First-principles data

* Ge3Pb4Si (#25): SevenNet-l3i5 (machine-learned potential) (remark: doubtful: it relaxed to a cell whose proportions differ from the given one's by over 8%) volume per atom 31.3 Å³/atom
* HfO5SeZr (#6), -0.5% strain applied along the [010] axis: HSE06+D3 lattice parameter a 4.048 angstrom, cell length b 3.258 angstrom, cell length c 8.162 angstrom, ρ_calc 6.643 g/cc, mean nearest-neighbor separation 1.909 angstrom, minimum distance from Hf to its nearest neighbors 2.132 angstrom
* ZrPd2Si3 (I4/mmm): GGA-PBEsol formation enthalpy -0.68 eV/atom
* Sb2Zn3 (#12): GGA-PBEsol volume per atom 24.4 Å³/atom
* InSc2Ni (P4/mmm): BEEF-vdW formation enthalpy -0.47 eV/atom
* CH7P7O4 (Pc), -1% biaxial strain in the (100) plane: rVV10 elastic strain energy 0.276 meV atom⁻¹, average in-plane normal stress (+ tensile, − compressive) -0.295 GPa
* BaAgAlF6 (P312), at 6 GPa: r²SCAN photon energy at which the absorption coefficient reaches 10 μm⁻¹ 6.997 eV, reflectivity at 589 nm 4.197 %, real part of the complex refractive index at 589 nm 1.515, 589 nm extinction coefficient 0.000, real part of the complex refractive index at 193 nm 1.686, 193 nm extinction coefficient 0.046
* Bi4Ti3O12 (I4/mmm): r2SCAN+D3(BJ) lattice parameter a 3.808 angstrom, cell length c 32.54 angstrom, ρ_calc 8.246 g/cc, mean nearest-neighbor separation 2.033 angstrom [experiment: a = 3.866 Å (Aurivillius, I4/mmm), density 7.96 g/cm³ (tetragonal)]